First-principles data

Compound & Space group & System & Theory & Remark & Result \\
\hline
RuAgBi$_2$O$_6$ & #146 & neutral bismuth monovacancy (site 2 of 2), 30-atom simulation cell & TPSSh & doubtful: the moment doesn't fit the electron count, so bands are partly filled on this k-mesh & theoretical gap between filled and empty levels 0.000 eV; net spin moment of the cell 3.5 μB; largest spin moment on one atom 1.707 μB \\
CuBC$_4$N$_4$ & #215 & platinum incorporated on the copper sublattice, 1 out of 4 & HSE06 hybrid DFT & - & theoretical gap between filled and empty levels 2.974 eV; net spin moment of the cell 1 μB; largest spin moment on one atom 0.685 μB \\
Sc$_4$C$_3$ & #220 & yttrium incorporated on the scandium sublattice, 1 out of 32 & DFT (PBEsol) & - & theoretical gap between filled and empty levels 0.198 eV \\
ilmenite CdSnO3 & R-3 & Hf substituting for Cd, 1 in 8 & DSH & - & theoretical gap between filled and empty levels 0.000 eV \\